formula; system; theory; remark; result
InGaZnO4 in a low-density amorphous state at 5.24 g/cm³; O atom (bonded to 1 In, 1 Ga and 1 Zn at 1.85 to 2.17 Å), defect-free, quenched sample 8; HSE06 on r2SCAN geometries; "such values missed their lab check; a learned potential made the glass"; quadrupole coupling C_Q of ¹⁷O 4.81 MHz
Si(SiH3)(CH3)(OH)-SiH3 (solvent: water); before any attack on the bond shown by the dash; ωB97M-V/SMD//B3LYP-D4; -; "Si-Si Wiberg bond order (bond to the leaving group) 0.94; intrinsic atomic orbital charge on the central Si 0.92 e; intrinsic atomic orbital charge on the leaving Si 0.33 e; HOMO energy -9.050 eV; LUMO energy (may be a diffuse state) 0.894 eV"